## strontium zinc tungstate (I4/m, No. 87)
r2SCAN shifted to the HSE06 gap results
index of refraction at 589 nm for light polarized perpendicular to the c-axis: 2.14
n_c(589 nm): 2.15

## Ba5Mg (P4/mmm, No. 123)
r2SCAN results
shear modulus: 6.9 GPa
tensile modulus: 16.7 GPa
negative ratio of transverse to axial strain: 0.22
volumetric mass density: 3.31 g/cc
bulk modulus: 9.9 GPa
universal anisotropy index (5G_V/G_R + K_V/K_R − 6): 0.45

## Sc4RhPt2Ag (R-3m, No. 166)
r2SCAN results
ε_2^inter(3 eV): 5.5
ε_2^inter(5 eV): 11

## Mn2Pd2Au (C2/m)
r2SCAN results
avg. Bader charge (Mn): 0.85 e
avg. Bader charge (Pd): -0.51 e
avg. Bader charge (Au): -0.70 e